N$_3$NbTi$_2$ in Immm, No. 71
functional: PBEsol+DMFT
largest screened d-shell local moment in the paramagnetic phase: 0.078 Bohr magnetons
largest instantaneous d-shell moment m$_{inst}$: 1.596 Bohr magnetons
mass enhancement m*/m: 1.158

InGaSb2 in P-4m2, +5.4% shear strain between [110] and [001]
functional: r2SCAN+D3(BJ)+SOC
theoretical electronic band gap: 0.00 eV
experimental value: unstrained Ga0.5In0.5Sb (alloy, F-43m): band gap = 0.43 eV